DFT results

(H₃O)Nd(SO₄)₂ (space group P2₁/c) by r2SCAN+rVV10 -> Nd-projected ⟨ωph⟩ 142 1/cm, H-projected ⟨ωph⟩ 1622 1/cm, S-projected ⟨ωph⟩ 686 1/cm, O-projected ⟨ωph⟩ 506 1/cm
SnSO4 (space group P-1) by r2SCAN+rVV10 -> Sn-projected ⟨ωph⟩ 105 1/cm, S-projected ⟨ωph⟩ 672 1/cm, O-projected ⟨ωph⟩ 486 1/cm
Mn₂FeGe₅ (space group P4̄n2) by r2SCAN -> average phonon frequency 181 1/cm, ΘD from the first moment of the phonon DOS 347 K, widest gap in the phonon density of states 0 1/cm, E_ZPE 33.6 meV per atom, constant-volume specific heat (Cv, 298 K) 0.351 J/(g K)
NaGdCl4 (space group P-1) by r2SCAN+rVV10 -> Na-projected ⟨ωph⟩ 137 1/cm, Gd-projected ⟨ωph⟩ 110 1/cm, Cl-projected ⟨ωph⟩ 163 1/cm
Mn₂Au (space group I4/mmm) by r2SCAN -> Mn-projected ⟨ωph⟩ 179 1/cm, Au-projected ⟨ωph⟩ 92 1/cm
Ca₃Ga₂Sn₂SiO₁₂ (space group I4₁/acd) by r2SCAN -> Ca-projected ⟨ωph⟩ 224 1/cm, Ga-projected ⟨ωph⟩ 253 1/cm, Sn-projected ⟨ωph⟩ 215 1/cm, Si-projected ⟨ωph⟩ 579 1/cm, O-projected ⟨ωph⟩ 467 1/cm
C₂H₄N₈O₂Zn (space group C2/c) by r2SCAN+rVV10 -> Zn-projected ⟨ωph⟩ 157 1/cm, C-projected ⟨ωph⟩ 965 1/cm, O-projected ⟨ωph⟩ 399 1/cm, N-projected ⟨ωph⟩ 729 1/cm, H-projected ⟨ωph⟩ 1674 1/cm
LaTi(PO₄)₂ (space group C2) by r2SCAN+U -> La-projected ⟨ωph⟩ 119 1/cm, Ti-projected ⟨ωph⟩ 294 1/cm, P-projected ⟨ωph⟩ 644 1/cm, O-projected ⟨ωph⟩ 505 1/cm
Na₅Dy₄Si₄O₁₆F (space group I4̄) by r2SCAN -> Na-projected ⟨ωph⟩ 172 1/cm, Dy-projected ⟨ωph⟩ 144 1/cm, Si-projected ⟨ωph⟩ 602 1/cm, O-projected ⟨ωph⟩ 471 1/cm, F-projected ⟨ωph⟩ 266 1/cm
C8H18BrLiN2O4 (space group Fdd2) by r2SCAN+rVV10 -> Li-projected ⟨ωph⟩ 427 1/cm, C-projected ⟨ωph⟩ 826 1/cm, O-projected ⟨ωph⟩ 477 1/cm, N-projected ⟨ωph⟩ 840 1/cm, H-projected ⟨ωph⟩ 1691 1/cm, Br-projected ⟨ωph⟩ 65 1/cm
Sr₂V₃O₉ (space group Cc) by r2SCAN+U -> Sr-projected ⟨ωph⟩ 115 1/cm, V-projected ⟨ωph⟩ 388 1/cm, O-projected ⟨ωph⟩ 428 1/cm
Ca2BiZnO5 (space group Cmc21) by r2SCAN -> Ca-projected ⟨ωph⟩ 210 1/cm, Bi-projected ⟨ωph⟩ 120 1/cm, Zn-projected ⟨ωph⟩ 182 1/cm, O-projected ⟨ωph⟩ 345 1/cm
ordered W₀.₅Mo₀.₅Se₂ (space group P3̄m1) by r2SCAN+rVV10 -> W-projected ⟨ωph⟩ 168 1/cm, Mo-projected ⟨ωph⟩ 234 1/cm, Se-projected ⟨ωph⟩ 196 1/cm
BaPtGeO₆ (space group P312) by r2SCAN -> Ba-projected ⟨ωph⟩ 87 1/cm, Pt-projected ⟨ωph⟩ 197 1/cm, Ge-projected ⟨ωph⟩ 242 1/cm, O-projected ⟨ωph⟩ 441 1/cm
TaFe2 (space group P63/mmc) by r2SCAN -> Ta-projected ⟨ωph⟩ 112 1/cm, Fe-projected ⟨ωph⟩ 237 1/cm
LiGaW₂O₈ (space group P2/c) by r2SCAN -> Li-projected ⟨ωph⟩ 289 1/cm, Ga-projected ⟨ωph⟩ 221 1/cm, W-projected ⟨ωph⟩ 194 1/cm, O-projected ⟨ωph⟩ 487 1/cm
SrMg₂WN₄ (space group Pmn2₁) by r2SCAN -> Sr-projected ⟨ωph⟩ 142 1/cm, Mg-projected ⟨ωph⟩ 308 1/cm, W-projected ⟨ωph⟩ 200 1/cm, N-projected ⟨ωph⟩ 524 1/cm
Y₂Se₃ (yttrium(III) selenide) (space group Fddd) by r2SCAN+rVV10 -> Y-projected ⟨ωph⟩ 145 1/cm, Se-projected ⟨ωph⟩ 138 1/cm
Pd₂Ga₂Al (space group P3̄m1) by r2SCAN -> Pd-projected ⟨ωph⟩ 136 1/cm, Ga-projected ⟨ωph⟩ 145 1/cm, Al-projected ⟨ωph⟩ 249 1/cm
CaGa₂O₄ (calcium gallate) (space group P2₁/c) by r2SCAN -> Ca-projected ⟨ωph⟩ 203 1/cm, Ga-projected ⟨ωph⟩ 253 1/cm, O-projected ⟨ωph⟩ 452 1/cm
Ca₂Pb (dicalcium plumbide) (space group Pnma) by r2SCAN -> Ca-projected ⟨ωph⟩ 143 1/cm, Pb-projected ⟨ωph⟩ 66 1/cm
Ba₈V₇O₂₂ (space group C2/m) by r2SCAN+U -> Ba-projected ⟨ωph⟩ 98 1/cm, V-projected ⟨ωph⟩ 350 1/cm, O-projected ⟨ωph⟩ 382 1/cm
CrVO₃ (space group R3c) by r2SCAN+U -> Cr-projected ⟨ωph⟩ 309 1/cm, V-projected ⟨ωph⟩ 291 1/cm, O-projected ⟨ωph⟩ 470 1/cm
TiRhBi (space group F-43m) by r2SCAN -> Ti-projected ⟨ωph⟩ 208 1/cm, Rh-projected ⟨ωph⟩ 163 1/cm, Bi-projected ⟨ωph⟩ 112 1/cm